r2SCAN+rVV10//rev-vdW-DF2 predicts that monoclinic WCl4 [C2/m, No. 12] (remark: not checked against measurements; has imaginary modes) has a heat of formation at 298 K from solid tungsten and Cl2 gas at 1 bar, with harmonic phonons of -1.095 eV/atom.
optB88-vdW//rev-vdW-DF2 gives cementite-type Co3C (remark: not checked against measurements) a formation enthalpy at 298 K including harmonic vibrational contributions of 0.115 eV/atom.
rev-vdW-DF2 gives orthorhombic TiZn16 [Cmcm, No. 63] (remark: not checked against measurements) a formation enthalpy at 298 K including harmonic vibrational contributions of -0.056 eV/atom.
optB88-vdW//rev-vdW-DF2 gives Sc7Cl12 [R-3] (remark: not checked against measurements; has imaginary modes; its phonons are doubtful; open d shells are described poorly without a U) a heat of formation at 298 K from solid scandium and Cl2 gas at 1 bar, with harmonic phonons of -2.041 eV/atom.
rev-vdW-DF2 gives fluorite-type CoSi2 a formation enthalpy at 298 K including harmonic vibrational contributions of -0.443 eV/atom.
r2SCAN+rVV10//rev-vdW-DF2 predicts that orthorhombic WO2Cl2 [Pmc21, No. 26] (remark: not checked against measurements; has imaginary modes) has a harmonic enthalpy of formation at 298 K from solid W, O2 gas at 1 bar and Cl2 gas at 1 bar of -1.781 eV/atom.
RPBE//rev-vdW-DF2 gives rhombohedral boron subnitride B13N2 (remark: not checked against measurements; has imaginary modes; its phonons are doubtful) a harmonic formation enthalpy at 298 K relative to α-B and gaseous N2 at 1 bar of -0.150 eV/atom.
optB88-vdW//rev-vdW-DF2 gives tetragonal TaP [I41md, No. 109] (remark: not checked against measurements) an enthalpy of formation at 298 K from solid Ta and black phosphorus (harmonic approximation) of -0.925 eV/atom.
rev-vdW-DF2 gives NbZn2 Laves phase (remark: not checked against measurements) a formation enthalpy at 298 K including harmonic vibrational contributions of -0.158 eV/atom.
optB88-vdW//rev-vdW-DF2 predicts that hexagonal Rh2Al5 [P63/mmc, No. 194] has a formation enthalpy at 298 K including harmonic vibrational contributions of -0.746 eV/atom.
optB88-vdW//rev-vdW-DF2 gives CrB-type VB [Cmcm] (remark: not checked against measurements) a formation enthalpy at 298 K including harmonic vibrational contributions of -0.815 eV/atom.
optB88-vdW//rev-vdW-DF2 gives monoclinic CuBr2 [C2/m, No. 12] (remark: not checked against measurements; has imaginary modes; open d shells are described poorly without a U) a heat of formation at 298 K from solid copper and Br2 gas at 1 bar, with harmonic phonons of -0.560 eV/atom.
rev-vdW-DF2 gives V2B3 [Cmcm] (remark: not checked against measurements) a formation enthalpy at 298 K including harmonic vibrational contributions of -0.810 eV/atom.
r2SCAN+rVV10//rev-vdW-DF2 gives B82-Zr2Al [P63/mmc] a formation enthalpy at 298 K including harmonic vibrational contributions of -0.404 eV/atom.
optB88-vdW//rev-vdW-DF2 predicts that MoAl5 [P6322] has a formation enthalpy at 298 K including harmonic vibrational contributions of -0.232 eV/atom.
optB88-vdW//rev-vdW-DF2 predicts that monoclinic HfF4 (remark: not checked against measurements; has imaginary modes) has a heat of formation at 298 K from solid hafnium and F2 gas at 1 bar, with harmonic phonons of -3.929 eV/atom.
optB88-vdW//rev-vdW-DF2 predicts that TaZn2 Laves phase (remark: not checked against measurements) has a formation enthalpy at 298 K including harmonic vibrational contributions of -0.066 eV/atom.
rev-vdW-DF2 gives rhombohedral CoF3 [R-3c, No. 167] (remark: not checked against measurements; open d shells are described poorly without a U) a heat of formation at 298 K from solid cobalt and F2 gas at 1 bar, with harmonic phonons of -1.823 eV/atom.
RPBE//rev-vdW-DF2 gives Ti7Br16 [Pnnm] (remark: not checked against measurements; has imaginary modes; open d shells are described poorly without a U) a heat of formation at 298 K from solid titanium and Br2 gas at 1 bar, with harmonic phonons of -1.093 eV/atom.
optB88-vdW//rev-vdW-DF2 predicts that O3-NiO2 (remark: not checked against measurements) has a heat of formation at 298 K from solid nickel and O2 gas at 1 bar, with harmonic phonons of -0.856 eV/atom.
r2SCAN+rVV10//rev-vdW-DF2 gives orthorhombic Ta5P3 [Pnma, No. 62] (remark: not checked against measurements) an enthalpy of formation at 298 K from solid Ta and black phosphorus (harmonic approximation) of -0.856 eV/atom.
r2SCAN+rVV10//rev-vdW-DF2 gives rhombohedral VF3 [R-3c, No. 167] (remark: not checked against measurements; open d shells are described poorly without a U) a heat of formation at 298 K from solid vanadium and F2 gas at 1 bar, with harmonic phonons of -3.306 eV/atom.
optB88-vdW//rev-vdW-DF2 gives anti-CdI2-type Ti2O (remark: not checked against measurements) a heat of formation at 298 K from solid titanium and O2 gas at 1 bar, with harmonic phonons of -1.974 eV/atom.
r2SCAN+rVV10//rev-vdW-DF2 gives rhombohedral Nb3I8 [R-3m, No. 166] (remark: not checked against measurements; open d shells are described poorly without a U) a heat of formation at 298 K from solid niobium and I2 gas at 1 bar, with harmonic phonons of -0.935 eV/atom.
rev-vdW-DF2 gives AlBr3 [P21/c] (remark: not checked against measurements) a heat of formation at 298 K from solid aluminum and Br2 gas at 1 bar, with harmonic phonons of -1.314 eV/atom.
r2SCAN+rVV10//rev-vdW-DF2 predicts that γ-brass Cu9Al4 has a formation enthalpy at 298 K including harmonic vibrational contributions of -0.228 eV/atom.
rev-vdW-DF2 gives monoclinic V2H [C2/m, No. 12] (remark: not checked against measurements) a heat of formation at 298 K from solid vanadium and H2 gas at 1 bar, with harmonic phonons of -0.144 eV/atom.
RPBE//rev-vdW-DF2 gives TaBr5 [Pnma] (remark: not checked against measurements) a heat of formation at 298 K from solid tantalum and Br2 gas at 1 bar, with harmonic phonons of -0.899 eV/atom.
r2SCAN+rVV10//rev-vdW-DF2 gives Ni2B [I4/mcm] (remark: not checked against measurements) a formation enthalpy at 298 K including harmonic vibrational contributions of -0.307 eV/atom.
rev-vdW-DF2 gives orthorhombic Mo2C (remark: not checked against measurements) a formation enthalpy at 298 K including harmonic vibrational contributions of -0.188 eV/atom.
RPBE//rev-vdW-DF2 gives MoCl3 [C2/c] (remark: not checked against measurements; open d shells are described poorly without a U) a heat of formation at 298 K from solid molybdenum and Cl2 gas at 1 bar, with harmonic phonons of -0.790 eV/atom.
RPBE//rev-vdW-DF2 gives Ti3Si [P42/n] a formation enthalpy at 298 K including harmonic vibrational contributions of -0.493 eV/atom.